At the r2SCAN level, K diffusing by the vacancy mechanism in hexagonal titanium silicon carbide [P6₃/mmc] (Si-site substitutional–vacancy pair, vacancy also on the Si site) (remark: not checked against measurements; activation energies built on it missed their lab check) shows a migration barrier within the (001) plane of 0.84 eV and an energy of the highest solute–vacancy exchange transition state above the lowest-energy solute–vacancy pair of 0.54 eV.
At the RPBE level, a cluster of 3 Nb atoms on the clean Ti termination of TiN(111) (best structure from the search, no reaction with the substrate) (remark: the same calculation in r2SCAN+rVV10 missed its lab check; the program warned about an electronic state; the slab's magnetism may be an artefact) shows a binding energy per atom relative to isolated adatoms (positive = bound) of 0.63 eV, an E_(N−1) + E1 − EN (adsorbed clusters and isolated adatom) of 0.74 eV, a formation energy per atom relative to the bulk metal of 0.75 eV and an average energy per atom needed to remove all atoms of the cluster from the surface to vacuum as free atoms of 5.64 eV.
According to LAK on r2SCAN geometries, an O atom (bonded to 4 In; 2.88 Å from the defect) at an O vacancy holding two H (charge 0; as two H on metals; the missing O was bonded to 3 In; nearest metals In at 1.8 Å, In at 2.3 Å, In at 2.4 Å, In at 3.1 Å and In at 3.3 Å) in a-InZnO (In:Zn = 5:1) (remark: such values missed their lab check; a learned potential made the glass) has a ¹⁷O C_Q of 1.99 MHz.
At the HISS level, H_i near the Al₂O₃/In₀.₅Ga₀.₅As(110) interface (0.3 Å into the amorphous Al2O3 from interface 2, the lower (110) face of In0.5Ga0.5As against Al2O3, bonded to 1 As at charge +1, bonded to 1 Al + 1 Ga at charge -1, Fermi level at the VBM of In0.5Ga0.5As, against H2 molecules) (remark: one site in one model; not checked against measurements) shows a formation energy, charge state +1 of -0.68 eV.
At the rev-vdW-DF2//r2SCAN+rVV10 level, CHF3 adsorbed on bare rutile SnO2(110) (coverage 0.78 per nm², intact) (remark: not checked against measurements; depends on the slab's thickness) shows an Ead (negative values indicate attraction to the surface) of -0.54 eV.
At the PBEsol level, the band of the bend of OH bonded to Ga and In (the higher in wavenumber of 2 such; one mode per cell) at the reacting site before the step O-SiH3* + H2O → O-SiH2(OH)* + H2 (earlier: SiH3(NiPr2) binds at O-H and loses NiPr2 as HNiPr2) on a-InGaZnO₄ with 6.9 surface OH sites per nm² (1.2 nm² surface cell) (remark: such values missed their lab check in r2SCAN+rVV10; one small patch, and a learned potential made the glass) shows a harmonic frequency ω of 1064 1/cm.
At the PBEsol on HSE06 geometries level, F_O-Mg_Al in θ-alumina [C2/m] (charge -1, spin 1/2, on the O site with 3 Al at a mean 1.83 Å and the Al site with 6 O at a mean 1.93 Å, about C1 symmetry, nucleus: Al with 3 O at 1.77 to 1.80 Å and 1 F at 1.89 Å, with the most spin) (remark: this charge is never the stable one) shows an e²qQ/h of ²⁷Al of 9.20 MHz and a site spin magnetisation (Voronoi-cell integration) of 0.254 electrons.
At the B2GP-PLYP-D3(BJ)//ωB97X-D3(BJ) level, the gas-phase dissociative ionization e⁻ + Y(iPr-fmd)3 → Y(iPr-fmd)2 + iPr-fmd⁺ (rearranged) + 2 e⁻ (iPr-fmd: N,N'-diisopropylformamidinato) (remark: not checked against measurements) shows a thermochemical threshold Eth(0 K) of 11.03 eV.
At the DD-PBE0 on HSE06 geometries level, Al_Ti-Hᵢ in tetragonal strontium titanate (charge state +1, total spin 1/2, approximate point group C1) (remark: some of the distortion may be the host's own) shows a net spin magnetization summed over all Al sites of -0.01 electrons, a net spin magnetization summed over all H sites of 0.00 electrons, a net spin magnetization summed over all O sites of 1.05 electrons, a net spin magnetization summed over all Sr sites of -0.01 electrons and a net spin magnetization summed over all Ti sites of -0.02 electrons.
According to DD-RSH-CAM, Zn_C in orthorhombic silicon carbodiimide nitride [Aea2] has an emission FWHM at room temperature for hole capture in charge state -2 of 0.72 eV.
At the rev-vdW-DF2 level, CH₄ adsorbed on the Mo(321) surface precovered with 7.2 × 10^14 CH₃/cm² (supercell area of 1.11 nm²) (remark: this method missed its lab check on clean surfaces; the search may have missed a lower arrangement of the layer) shows an adsorption energy, with more negative values meaning stronger binding of -0.20 eV and a change in adsorption energy relative to the clean surface (positive = weaker binding) of 0.03 eV.
According to DD-PBE0 on HSE06 geometries, Si_Hf-Ti_Hf in m-hafnium oxide (charge +1, spin 1/2, about C1 symmetry, nucleus: O with 3 Hf at 2.06 to 2.16 Å, 2.57 Å from the atom with the most spin) (remark: a lower, rearranged state exists) has an isotropic hyperfine parameter a for ¹⁷O of -4.51 MHz, a uniaxial hyperfine constant b of the oxygen-17 nucleus (A∥ = a + 2b) of -2.23 MHz, an eQV_zz/h at the ¹⁷O nucleus of -1.05 MHz and a site spin magnetisation (Voronoi-cell integration) of 0.011 electrons.
According to HSE06, Ga_Si-Se_Si in diamond cubic silicon (μ_tot(q = +1) = 0 μB, μ_tot(q = 0) = 1 μB) (remark: such energies were too low in their lab check) has a classical (Franck-Condon) emission energy for radiative electron capture at charge +1 of 0.14 eV, a vertical photoionization energy for electron emission from charge state 0 of 0.22 eV, a vertical luminescence energy for valence-band hole capture, initial defect charge 0 of 0.92 eV and a vertical hole photoionization energy of the defect in charge state +1 of 1.00 eV.
At the DD-r2SCAN level, Sc on Zr's site next to Ta on Zr's site in monoclinic ZrO2 [P21/c] (in its lowest form at each charge) (remark: the supercell may bias an open shell's anisotropy; not checked against measurements) shows a strain derivative of the defect formation energy, dE_f/dε, for biaxial tension in the (001) plane, q = -1, EF at the VBM of 27 meV/% and a strain derivative of the defect formation energy under uniaxial tension along [100], charge state -1, Fermi level at the VBM of -35 meV/%.
According to LDA, polar orthorhombic (Pca21) ZrO2 with Eu on 12.5% of the cation sites and compensating vacancies on 3.12% of the O sites (stress-free, one quasi-random Zr28Eu4O62 cell, single domain, axis 1 the long one and 3 along the polarization as counted from fluorite) (remark: not checked against measurements; a more distorted form of the stress-free polar phase is lower; functionals disagree widely) has a piezoelectric constant e33 of -0.43 C/m2.
According to rev-vdW-DF2, the reaction Ti(N(CH3)2)3(Cp)* → Ti(N(CH3)2)3* + (Cp)* on Si-terminated C49-TiSi2(021) (axes a < c < b) (remark: this method missed its lab check; only an estimate, as no saddle converged) has an activation barrier relative to the adsorbed reactant of 0.83 eV and an energy of the activated complex relative to the reactant in the gas phase of -0.39 eV.
According to r2SCAN, an O atom (bonded to 3 In and 1 Ga; 3.96 Å from the defect) at an O vacancy holding two H (charge 0; as two H on metals; the missing O was bonded to 3 In and 1 Zn; nearest metals In at 2.1 Å, In at 2.1 Å, Zn at 2.3 Å, In at 2.5 Å and Zn at 2.9 Å) in amorphous indium gallium zinc oxide with an atomic ratio of In:Ga:Zn = 3:1:1 (remark: not checked against measurements; a learned potential made the glass; with the core hole its sign may differ) has an initial-state O 1s core-level binding energy shift relative to the O average in the defect-free film of 0.44 eV and a defect-induced initial-state shift in the O 1s binding energy of the same atom of -0.07 eV.
At the HISS level, the O_N substitutional at an N dangling-bond site with two Si and one Ga neighbour, near a Si₃N₄/polar-face GaN interface (interface 1 between GaN (Ga face, (0001)) and amorphous Si₃N₄, 1.3 Å into the Si₃N₄) (remark: one site in one model; shallow levels aren't counted) shows a q (E_VBM ≤ EF ≤ E_CBM, GaN) of 0.00 e.
At the LC-ωPBE-D3(BJ)/SMD//B3LYP-D4 with no outer waters level, the aqueous conversion of [Ce(NO2)(H2O)7]²⁺ (distorted capped square antiprismatic, doublet, ligand bound by 2 O) to [Ce(NO2)(H2O)8]²⁺ (tricapped trigonal prismatic, doublet, ligand bound by 1 N) (balanced by liquid water; ligand, in any protonation state: nitrite) (remark: not checked against measurements) shows a change in standard Gibbs free energy at 25 °C of 26.6 kJ/mol.
At the RPBE level, Zr [P63/mmc] (in shear on (0001) along [2-1-10], other stresses relaxed) (remark: the same calculation in r2SCAN missed its lab check) shows an ideal shear strength (first maximum of the true stress) of 3.13 GPa.
At the r2SCAN level, ordered Nb-for-Cu substitution (1 per 16 Cu sites) in copper [Fm3̄m] (charge-neutral Cu₁₅Nb supercell (Im-3m) under uniaxial tensile stress along [110]) shows a dilatation at 1% applied strain in tension of 0.2 %, a dilatation at 2.5% applied strain in tension of 0.6 %, a dilatation at 5% applied strain in tension of 1.0 %, a dilatation at 6.2% applied strain in tension of 1.1 %, a dilatation at 7.5% applied strain in tension of 1.1 % and a dilatation at 10% applied strain in tension of 0.8 %.
According to r2SCAN-D4/SMD//B3LYP-D4 with no outer waters, the aqueous conversion of [Zn(C6H15NO3)(H2O)2]²⁺ (distorted octahedral, singlet, ligand bound by 3 alcohol OH and 1 amine N, protonated at coordinated alcohol O ×3) to [Zn(C6H15NO3)(H2O)3]²⁺ (octahedral, singlet, ligand bound by 2 alcohol OH and 1 amine N, protonated at alcohol O and coordinated alcohol O ×2) (balanced by liquid water; ligand, in any protonation state: triethanolamine) (remark: not checked against measurements) has a change in standard Gibbs free energy at 25 °C of 4.9 kJ/mol.
According to r2SCAN, diffusion of the interstitial O along the (111) twin boundary in MnP-type NiSi (remark: not checked against measurements) has a migration activation energy Ea,m parallel to [11̄0] of 2.08 eV and a migration barrier in the plane, perpendicular to [11̄0] of 2.08 eV.
At the HISS level, Au on Ga's site in β-Ga2O3 [C2/m] (on the Ga site with 6 O neighbours at a mean 2.00 Å, net spin 0 μB at charge +2 and 1 μB at charge +1) (remark: the host also self-traps holes; such values missed their lab check) shows a vertical luminescence energy for valence-band hole capture, initial defect charge +1 of 0.42 eV and a vertical hole photoionization energy of the defect in charge state +2 of 3.31 eV.
At the PBEsol level, the band of the twist of CH2 bonded to two C (mixed with the rock of CH3 bonded to C; one mode per cell) at the reacting site before the step O-Ru(EtCp)* + N2H4 → O-Ru(NHNH2)* + EtCpH (earlier: Ru(EtCp)(dmpd) binds at O-H and loses dmpd as Hdmpd; dmpd = 2,4-dimethylpentadienyl) on α-cristobalite SiO₂(101) slab bearing 4.9 single silanols (≡Si-OH) per square nanometer of surface (1.6 nm² surface cell) (remark: not checked against measurements; another conformer than in r2SCAN+rVV10) shows an out-of-plane IR intensity per cell of 0.1 km/mol.
At the transition-state theory on HSE06-D3(BJ)//r2SCAN+rVV10 level, the reaction Ge2H6(g) → GeH3* + GeH3* (dissociative adsorption) at the two atoms of one dimer (bare Si and bare Si) on Si₀.₇₅Ge₀.₂₅(001)-(2×1):H, with the reaction site excluded from the H coverage (2.41 nm² supercell) (remark: r2SCAN+rVV10 missed its lab check on barriers; a lower path may exist; a structure isn't fully relaxed; one random arrangement of the alloy) shows a lg(r/s⁻¹) per free surface site, gas → TS, 1 Torr, 400 °C of 0.6, a lg(r/s⁻¹) per free surface site, gas → TS, 1 Torr, 600 °C of 1.1, a lg(r/s⁻¹) per free surface site, gas → TS, 1 Torr, 800 °C of 1.4, a lg(r/s⁻¹) per free surface site, gas → TS, 1 Torr, 1000 °C of 1.7, a common logarithm of the rate constant in s⁻¹ for the adsorbed reactant to cross the barrier at 400 °C of 6.7 and a common logarithm of the rate constant in s⁻¹ for the adsorbed reactant to cross the barrier at 600 °C of 8.2.
At the optB86b-vdW on r2SCAN geometries level, La diffusing by the vacancy mechanism in hexagonal Ti₂AlC [P6₃/mmc] (Al-site substitutional–vacancy pair, vacancy also on the Al site) (remark: not checked against measurements) shows a solute–vacancy binding energy (positive = attractive) of 0.30 eV.
According to r2SCAN, an extra Co atom in amorphous As2Se3 (charge 0, mean over cells) (remark: not checked against measurements; a learned potential made the glass; the guest binds to a flaw of the glass in some cells; a lower path may be missing) has an activation barrier for moving 10 Å from the ground-state site of 1.43 eV.
According to PBEsol, Ta at the bcc W Σ5 (310)[001] symmetric tilt GB (0.79 nm² per solute atom) (remark: only its sign in r2SCAN was checked against measurements) has a solute-induced change in the work of separation per solute atom in the Rice-Wang model, lowest-energy site on either fracture surface (negative = embrittling) of -0.23 eV.
At the r2SCAN+rVV10 level, the reaction Hf-O + HBr → Hf-Br + H-O of one molecule with one Hf-O bond in HfSiO₄ glass (bare site, one typical 2.02 Å bond, target Hf with 6 O neighbors, leaving O with 3 Hf neighbors, angles to the bond 113° and 147°) (remark: a learned potential made the glass) shows a Bader charge on Hf at the site of attack of 2.65 e and a net Bader charge on the departing O of -1.32 e.
At the r2SCAN level, a Zn atom (bonded to 4 O; 3.96 Å from the defect) at an O vacancy (charge +2; the missing O was bonded to 1 Ga and 2 Zn; nearest metals Zn at 1.7 Å, Ga at 2.6 Å, Zn at 3.1 Å, Zn at 3.2 Å and Ga at 3.3 Å) in amorphous Ga-Zn oxide (Ga:Zn = 1:2) (remark: not checked against measurements; a learned potential made the glass; without the cell's charged background, about 0.2 eV higher per unit of positive charge; with the core hole its sign may differ) shows an initial-state Zn 1s core-level binding energy shift relative to the Zn average in the defect-free film of -0.24 eV and a defect-induced initial-state shift in the Zn 1s binding energy of the same atom of -0.05 eV.
According to HSE06 on r2SCAN geometries, an O atom (bonded to 2 In and 2 Zn; 2.66 Å from the defect) at interstitial H (charge -1; as H on metal; nearest metals Zn at 1.7 Å, Zn at 1.9 Å, Zn at 2.5 Å, Zn at 2.8 Å and Zn at 3.1 Å) in amorphous indium gallium zinc oxide with an atomic ratio of In:Ga:Zn = 2:1:3 (remark: such values missed their lab check; a learned potential made the glass; usually not the lowest form at this charge; includes a lasting rearrangement of the glass) has a ¹⁷O C_Q of -2.17 MHz.